DFT results

| Compound | Space group | Method | Bulk modulus [GPa] |
|---|---|---|---|
| monoclinic InGaAlB$_{2}$Sb$_{5}$ | Cm | PET-MAD-S 1.6 (machine-learned potential) | 63 |
| tetragonal Zr$_{2}$RuOsFe$_{2}$Sn$_{2}$ | P$\bar{4}$2m | PET-OMat-S (machine-learned potential) | 173 |
| monoclinic ordered ZnS$_{0.4}$Se$_{0.2}$Te$_{0.4}$ | Cm | Stillinger-Weber (force field) | 84 |
| tetragonal EuCoRuSi$_{2}$ | I$\bar{4}$m2 | SevenNet-l3i5 (machine-learned potential) | 106 |
| Cu4GeS8TiZn2 | Pm, monoclinic | PET-OMAD-S (machine-learned potential) | 84 |
| Sb2ScAlO6 | R3m | HSE06 hybrid DFT | 98 |
| orthorhombic Ta$_{4}$Nb$_{2}$Mo | Cmmm | PET-MAD-S 1.6 (machine-learned potential) | 173 |
| tetragonal Sc$_{5}$IrIn$_{4}$ | P4/mmm | DFT (PBEsol) | 83 |
| tetragonal Sc$_{4}$Li$_{3}$AgSe$_{8}$ | I$\bar{4}$ | PET-OMat-S (machine-learned potential) | 55 |
| tetragonal Ni$_{5}$Pt$_{3}$Si$_{4}$ | I$\bar{4}$2m | DFT (PBEsol) | 201 |
| rhombohedral Mg$_{3}$Au$_{2}$Ag$_{2}$ | R$\bar{3}$m | MACE-MPA-0 (machine-learned potential) | 67 |
| orthorhombic CuPt$_{2}$NiAl$_{4}$ | Pmmm | r2SCAN meta-GGA | 176 |
| orthorhombic Hf$_{5}$W | Cmmm | PET-MAD-S 1.6 (machine-learned potential) | 100 |
| orthorhombic ordered Mg$_{0.5}$Zn$_{0.5}$Se$_{0.125}$Te$_{0.875}$ | Pmm2 | DFT (PBEsol) | 44 |
| orthorhombic SrCa$_{2}$ZnO$_{4}$ | Cmcm | DFT (PBEsol) | 106 |
| monoclinic ordered GeS$_{0.4}$Se$_{0.2}$Te$_{0.4}$ | Cm | MACE-MPA-0 (machine-learned potential) | 33 |
| hexagonal Hf$_{6}$GaSb$_{2}$ | P$\bar{6}$2m | DFT (PBEsol) | 131 |
| cubic ordered Zr$_{0.75}$Ti$_{0.25}$NiGe | P$\bar{4}$3m | HSE06 hybrid DFT | 154 |
| monoclinic ordered MnCoSi$_{0.25}$Ge$_{0.75}$ | Pm | PET-OMat-S (machine-learned potential) | 152 |
| SrCaSe3S | Aem2 | DFT (PBEsol) | 51 |
| orthorhombic Ir$_{4}$Cu$_{3}$Ni | Fmm2 | PET-OMat-S (machine-learned potential) | 228 |
| orthorhombic ordered HfCuSn$_{0.5}$Si$_{0.5}$As$_{0.5}$P$_{0.5}$ | I2$_{1}$2$_{1}$2$_{1}$ | SevenNet-0 (machine-learned potential) | 132 |
| trigonal ordered NbWS$_{3.5}$Te$_{0.5}$ | P3m1 | HSE06+D3(BJ) | 70 |
| LuSc3C3 | Cc | r2SCAN meta-GGA | 113 |
| Sr2CuGe2 | C2/m | PET-OMat-S (machine-learned potential) | 43 |
| Nb2Mn3Ge | R-3m | DFT (PBEsol) | 231 |
| monoclinic FeNi$_{3}$B$_{2}$ | C2 | MACE-MPA-0 (machine-learned potential) | 237 |
| monoclinic W$_{3}$Se$_{5}$S | Cm | rev-vdW-DF2 | 51 |
| orthorhombic ZnGeSbP | I2$_{1}$2$_{1}$2$_{1}$ | r2SCAN meta-GGA | 65 |
| trigonal RuCoCu | P$\bar{3}$m1 | SevenNet-0 (machine-learned potential) | 196 |
| TiTaNb2C3 | R3m | DFT (PBEsol) | 259 |
| tetragonal Sc$_{2}$Zr$_{2}$Ag | I4/mmm | DFT (PBEsol) | 85 |